First-principles data

- HfCl4 on the 2×1 reconstructed Si(100) surface terminated by one Br per dimer atom, molecular adsorption, coverage 0.85 nm⁻²: HSE06-D3//r2SCAN+rVV10 (remark: not checked against measurements) binding energy to the surface (negative if bound) -0.49 eV
- gas-phase ion-pair formation e⁻ + ZrCl(NMe2) → Zr(NMe2)⁺ (rearranged) + Cl⁻ + e⁻: r2SCAN-D4//ωB97X-D3(BJ) (remark: not checked against measurements; a ground state's spin is unsure) thermodynamic threshold energy at 0 K 7.42 eV
- tetragonal (P42/nmc) ZrO2 with La on 3.12% of the cation sites and Ta on 3.12% of the cation sites, stress-free, one quasi-random Zr30LaTaO64 cell: r2SCAN meta-GGA (remark: not checked against measurements) calculated band gap (counting any defect levels) 4.43 eV
- CH3CH* → CH2CH* + H* on Ni(111): harmonic transition-state theory on r2SCAN+rVV10//rev-vdW-DF2 (remark: the same calculation in rev-vdW-DF2 missed its lab check on barriers) 200 °C forward rate constant, log10(k/s⁻¹) 8.4, 300 °C forward rate constant, log10(k/s⁻¹) 9.1, 400 °C forward rate constant, log10(k/s⁻¹) 9.7, log10 of the backward rate constant in site⁻¹ s⁻¹ at 300 °C and unit coverages 7.6
- Re at the Σ5 (001) twist grain boundary in bcc Mo, one solute atom per 0.99 nm²: GGA-PBEsol (remark: only its sign in r2SCAN was checked against measurements) Rice-Wang ΔW_sep per solute, most favorable free-surface site on either side of the fracture (< 0 embrittling) 0.30 eV
- NH2- and H-covered AlN(10-10), each outermost Al bearing one NH2 and each outermost N one H, reaction N-H* + WF6 → N-WF5* + HF (first ligand exchange), 0.93 nm² supercell: r2SCAN+rVV10 (remark: other bonds change too) d(W–N) at the TS (bond formed) 1.85 Å, d(N–H) at the TS (bond cleaved) 1.24 Å, d(W–F) at the TS (bond cleaved) 2.36 Å, lower bound on the TS imaginary frequency 731 cm-1
- Ni at the Σ5 (210)[001] symmetric tilt grain boundary in fcc Rh, substituting for Rh, 3.1 solute atoms per nm²: r2SCAN meta-GGA d_min(Ni-Rh) 2.32 Å, Ni solute Bader net charge 0.18 e, increase in normal expansion over the pure, solute-free grain boundary -0.13 Å
- a single Cu adatom on one layer of pseudomorphic Zn on Cu(100): RPBE (remark: not checked against measurements; the added element's arrangement is assumed) hopping barrier along the easiest diffusion direction 0.390 eV, surface exchange barrier 0.414 eV
- gas-phase dissociation CuCp(OH) → CuCp + OH: ωB97M-V//ωB97X-D3(BJ) (remark: not checked against measurements; the double hybrid and the other functionals disagree) D_0 2.83 eV
- SOCl2 on 1 ML fcc-site H preadsorbed on Ru(0001), molecular adsorption, coverage 0.99 nm⁻²: r2SCAN+rVV10 (remark: not checked against measurements) binding energy to the surface (negative if bound) -0.40 eV
- excess chlorine atom in a-WN, in one cell, at the highest saddle of the easiest endless path, with nearby atoms W 2.18, N 2.28, W 2.41, W 2.68 Å away, without zero-point energy: r2SCAN meta-GGA (remark: not checked against measurements; a most stable site has a host atom moved to another place, and a lower one may have been missed; for H in metallic glasses such barriers are mostly above the measured ones; a learned potential made the glass) diffusion barrier 4.73 eV
- atomic H adsorbed on Ni/Si-terminated NiSi(111) precovered with 0.6 iPr-dad per nm², 1.54 nm² cell, iPr-dad: 1,4-diisopropyl-1,4-diazabutadiene: r2SCAN+rVV10//rev-vdW-DF2 (remark: the same calculation in rev-vdW-DF2 missed its lab check on clean surfaces; the clean surface's cell may differ in width) adsorption energy difference from the bare surface (positive if weaker) -0.02 eV